First-principles data

Within r2SCAN, the (110) surface of Mg2C in Fm-3m (11.5 Å film) is found to have an E_surf of 1.5 J/m². Within HSE06, the (010) Au3Sb2 surface in #55 (4.2 Å film) (remark: doubtful: it includes the strain energy of another functional's geometry) is found to have an E_surf of 0.3 J/m².